Crystal & Symmetry & Case & Functional & Remark & Result \\
\hline
AlSb(110) surface without adsorbates & - & reaction AsH3(g) → AsH2* + H* (dissociative adsorption; AsH2 goes to the Al atom and H to the Sb atom) at two bonded surface atoms (bare Al and bare Sb), 1.61 nm² surface cell & r2SCAN+rVV10 & - & transition-state interatomic distance of the As–Al bond made in the reaction 2.56 Å; transition-state interatomic distance of the H–Sb bond made in the reaction 2.06 Å; TS bond length of the As–H bond that is cleaved 2.09 Å; lower bound on the imaginary frequency of the transition state 504 1/cm \\
4H-SiC & - & fluorine–aluminum complex (F_i–Al_Si), at the h site of Si, total magnetic moment 0 μ_B for q = 0 and 1 μ_B for q = -1, metastable configuration for q = 0 & HISS & one charge is never the lowest (negative U); the carrier changes its orbital on the way; one vibration describes it poorly; such barriers missed their lab check, and real ones can be far lower & ΔE_b for hole capture, q = -1 (classical, from potential energy curves along the configuration coordinate) 0.00 eV \\
SiF4 on Ge(100)-(2×1) bearing an OH–H pair on every dimer in the same-side (non-alternating) arrangement along the row & - & associative (non-dissociative) adsorption at 0.78 nm⁻² & r2SCAN+rVV10 & not checked against measurements & adsorbate binding energy E_b (more negative = stronger binding) -0.69 eV \\
P6_3mc AlN with a substitutional Si_Al concentration of 6.7×10²⁰ cm⁻³ (1.39% of Al sites) & - & neutral dopants in periodic images, cell of undoped host at r2SCAN, C_s, no SOC & r2SCAN & not checked against measurements; another form is close in energy, and other methods may prefer it & silicon character of the conduction band edge 1.7 %; difference in conduction band edge energy between spin channels (minority minus majority) -0.077 eV \\
aqueous cleavage of the Sn-O bond of Sn(CH3)2(OH)-OSn(OH)2CH3 (a cluster model of a tin-oxo resist) by H2O2 (keeping its O-O bond) & - & 3 additional explicit water molecules, 1 M etchant, pathway in which the metal first binds the incoming group & r2SCAN-D4/SMD//B3LYP-D4 & this method missed its lab check; the change with temperature is unreliable; rough, as its top isn't a saddle; the metal has fewer neighbors than in many solids, so may react far more easily than its film; the metal may hold too few waters; ωB97M-V's barriers on metals are below measured ones; forms with a further bridge, which can be much lower, were left out & lg(k/s⁻¹) per bond from Eyring theory at 80 °C and c(etchant) = 1 mol/L 9.5 \\
aqueous AlCl2(H2O)-AsH2 + H3PO4 reaction (Al–As cleavage, AlAs cluster model) & - & 3 additional explicit water molecules, 1 M etchant, pathway in which the metal first binds the incoming group & ωB97M-V/SMD//B3LYP-D4 & this method missed its lab check; includes the metal's uptake of water; the metal may hold too few waters & G_rel of the reactant complex (RC) at 25 °C, with the infinitely separated reactants set to zero -1.1 kJ mol⁻¹; ΔG(TS1) vs. separated reactants (H transfer, 25 °C) 12.5 kJ mol⁻¹; first-intermediate Gibbs energy relative to separated reactants, bond unbroken and no new group apart from water on the metal at 25 °C -68.3 kJ mol⁻¹; ΔG_TS2 relative to the free reactants (Al-O bond forming, T = 25 °C) -17.1 kJ mol⁻¹; second-intermediate free energy referenced to the free reactants (bond not yet broken, entering group other than water bonded to the metal, 25 °C) -90.7 kJ mol⁻¹; ΔG‡ for Al-As bond cleavage via TS3 measured from the separated reactants at 25 °C -88.9 kJ mol⁻¹ \\
beta-Si3N4 & P6_3/m & vacancy–titanium complex (Va_N–Ti_Si), 3-fold Si-coordinated N site, mean distance 1.73 Å, total magnetic moment 0 μB for q = +3 and 1 μB for q = +2, metastable configuration for q = +2 & r2SCAN + one-dimensional multiphonon theory with HSE06 coupling & it has rearranged away from the named sites; one charge is never the lowest (negative U); the repulsion is overstated; such values missed their lab check badly, and real capture can be far faster & σ_p(T = 300 K) for direct multiphonon capture of a hole at a defect of charge +2 3.1e-23 cm² \\
solid Mg2(hmds)2(C4H9)2 (C4H9 has SMILES [CH2-]CCC) & - & molecular crystal in the C2/c structure, primitive cell of 2 formula units & rev-vdW-DF2 & - & volumetric mass density 1.066 g/cc; lattice parameter along the unique axis 10.993 Å \\